## Au2Ag9Mn (No. 123), on the lattice of MnPd9Au2
DFT-PBEsol results
average nearest-neighbor distance: 2.739 Å
Ag-site bond length averaged over the 12 nearest neighbours: 2.759 Å

## Y5LaAs6 (No. 12), +2% biaxial strain in the (010) plane, other dimensions held
DFT-r2SCAN results
average nearest-neighbor distance: 2.946 Å
shortest center-to-vertex distance in the As coordination polyhedron: 2.922 Å
d_max from As to its first coordination shell: 3.063 Å

## SnCdLi2 (No. 225), on the lattice of Li2CdGe
DFT-PBEsol results
average nearest-neighbor distance: 2.746 Å
Sn-site bond length averaged over the 8 nearest neighbours: 2.746 Å

## InKBr3 (No. 146), on the lattice of KInCl3
DFT-HSE06 results
average nearest-neighbor distance: 2.786 Å
Br-site bond distance averaged over the first neighbor shell: 2.661 Å

## Co3Ni4 (R3), +1.5% shear strain between [1-100] and [0001]
DFT-PBEsol results
average nearest-neighbor distance: 2.425 Å
shortest center-to-vertex distance in the Ni coordination polyhedron: 2.421 Å
d_max from Ni to its first coordination shell: 2.470 Å

## AlNbTi2 (No. 123), on the lattice of Ti2MoAl
DFT-r2SCAN results
average nearest-neighbor distance: 2.751 Å
Nb-site bond length averaged over the 14 nearest neighbours: 2.932 Å

## PdBa2S (No. 166), on the lattice of Ba2PdSe
DFT-HSE06 results
average nearest-neighbor distance: 3.281 Å
S-site bond length averaged over the 6 nearest neighbours: 3.261 Å

## Ge2Bi2S2Te3 (No. 160), +1.6% biaxial strain in the (0001) plane, other dimensions held
r2SCAN+rVV10 results
average nearest-neighbor distance: 2.847 Å
shortest center-to-vertex distance in the S coordination polyhedron: 2.593 Å
d_max from S to its first coordination shell: 2.740 Å

## Ta2Sr3O3S4 (No. 173), on the lattice of Ba3Ta2O3S4
DFT-r2SCAN results
average nearest-neighbor distance: 2.316 Å
Sr-site bond length averaged over the 2 nearest neighbours: 2.601 Å

## CrGa2TeO8 (No. 65), on the lattice of In2CrTeO8
DFT-r2SCAN results
average nearest-neighbor distance: 1.986 Å
Ga-site bond length averaged over the 6 nearest neighbours: 2.084 Å

## Al4NPAs2 (No. 156), on the lattice of Ga4NPAs2
DFT-r2SCAN results
average nearest-neighbor distance: 2.226 Å
Al-site bond distance averaged over the first neighbor shell: 2.309 Å

## Pd3Se2 (No. 63), on the lattice of Ni3Se2
DFT-PBEsol results
average nearest-neighbor distance: 2.376 Å
Pd-site bond distance averaged over the first neighbor shell: 2.543 Å

## SnTe, two-dimensional crystal
DFT-PBEsol results
average nearest-neighbor distance: 2.885 Å
thickness between the outermost atoms: 3.135 Å
a-axis lattice constant: 4.475 Å
Te-site bond length averaged over the 5 nearest neighbours: 3.117 Å

## Sr3Al2Ge2 (Immm), -2.25% biaxial strain in the (100) plane, other dimensions held
DFT-r2SCAN results
average nearest-neighbor distance: 2.862 Å
shortest center-to-vertex distance in the Sr coordination polyhedron: 3.264 Å
d_max from Sr to its first coordination shell: 3.557 Å

## NiPdCo2Ru4 (No. 38), on the lattice of Fe4Co2PdNi
DFT-PBEsol results
average nearest-neighbor distance: 2.463 Å
Ru-site bond length averaged over the 12 nearest neighbours: 2.543 Å

## Pt5ScAs (No. 123), on the lattice of ScPt5P
DFT-r2SCAN results
average nearest-neighbor distance: 2.575 Å
As-site bond length averaged over the 8 nearest neighbours: 2.493 Å

## Fe4Sb5O13 (No. 2), on the lattice of Fe4As5O13
DFT-r2SCAN results
average nearest-neighbor distance: 1.952 Å
Sb-site bond length averaged over the 3 nearest neighbours: 1.971 Å

## SiGe5N8 (No. 6), +3.6% shear strain between [001] and [010]
DFT-HSE06 results
average nearest-neighbor distance: 1.798 Å
shortest center-to-vertex distance in the Ge coordination polyhedron: 1.814 Å
d_max from Ge to its first coordination shell: 1.863 Å

## CaSbTe2F (No. 129), on the lattice of CaSbSe2F
rev-vdW-DF2 results
average nearest-neighbor distance: 2.589 Å
Te-site bond distance averaged over the first neighbor shell: 2.821 Å

## Al2Ni3Cr (No. 65), spins up-up-down
DFT-PBEsol results
average nearest-neighbor distance: 2.465 Å

## Ga2BeTe4 (No. 82), +2% biaxial strain in the (001) plane, other dimensions held
DFT-HSE06 results
average nearest-neighbor distance: 2.540 Å
shortest center-to-vertex distance in the Ga coordination polyhedron: 2.648 Å
d_max from Ga to its first coordination shell: 2.667 Å

## Ge2ZnS2Te (No. 164), on the lattice of Ge2SnS2Te
DFT-r2SCAN results
average nearest-neighbor distance: 2.820 Å
Zn-site bond length averaged over the 6 nearest neighbours: 2.736 Å

## Nb3HfSi2Ge2 (No. 6), +3.6% shear strain between [001] and [010]
DFT-r2SCAN results
average nearest-neighbor distance: 2.532 Å
shortest center-to-vertex distance in the Hf coordination polyhedron: 2.632 Å
d_max from Hf to its first coordination shell: 2.787 Å

## AlK3F6 (No. 87), on the lattice of Rb3AlF6
DFT-HSE06 results
average nearest-neighbor distance: 2.128 Å
K-site bond distance averaged over the first neighbor shell: 2.928 Å

## RuHf3Sr4O12 (No. 123), on the lattice of Ba4Hf3RuO12
DFT-r2SCAN results
average nearest-neighbor distance: 2.217 Å
Sr-site bond length averaged over the 12 nearest neighbours: 2.921 Å

## CuVTe2 (No. 11), spins 90° spiral
DFT-PBEsol results
average nearest-neighbor distance: 2.592 Å

## TiZr3O8 (No. 215), +2.4% biaxial strain in the (001) plane, other dimensions held
DFT-HSE06 results
average nearest-neighbor distance: 2.004 Å
shortest center-to-vertex distance in the Zr coordination polyhedron: 2.091 Å
d_max from Zr to its first coordination shell: 2.424 Å

## BiSBr (No. 62), on the lattice of BiSI
r2SCAN+D3(BJ) results
average nearest-neighbor distance: 2.731 Å
Br-site bond length averaged over the 2 nearest neighbours: 3.024 Å

## VFeSc2O6 (No. 146), -2.4% biaxial strain in the (0001) plane, other dimensions held
DFT-r2SCAN results
remark: doubtful: the run may have ended in a false, metastable or unconverged electronic or spin state
average nearest-neighbor distance: 1.952 Å
shortest center-to-vertex distance in the O coordination polyhedron: 1.925 Å
d_max from O to its first coordination shell: 2.158 Å

## Y4SSe5 (No. 12), on the lattice of Sc4SSe5
DFT-r2SCAN results
average nearest-neighbor distance: 2.682 Å
Y-site bond length averaged over the 6 nearest neighbours: 2.735 Å

## CeNF (No. 166), +5.4% shear strain between [1-100] and [0001]
DFT-HSE06 results
average nearest-neighbor distance: 2.306 Å
shortest center-to-vertex distance in the F coordination polyhedron: 2.484 Å
d_max from F to its first coordination shell: 2.862 Å

## Pb4Au3Ba2As (No. 115), on the lattice of Ba2Au3Sn4As
DFT-r2SCAN results
average nearest-neighbor distance: 2.928 Å
Pb-site bond distance averaged over the first neighbor shell: 2.814 Å